Computed values

A struck Ga lattice atom in GaSb [#216] (4 Sb nearest neighbours, 144-atom supercell at 0 K, initial velocity ~3° from [110] and 38° from the vector to one of those neighbours, aimed to pass 0.2 Å from the Ga atom 4.3 Å ahead) was studied in r²SCAN molecular dynamics (remark: not checked against measurements), where its minimum recoil energy to leave any persistent lattice defect equals 7.93 eV and its TDE for Frenkel pair production (PKA or any other atom) equals 7.93 eV.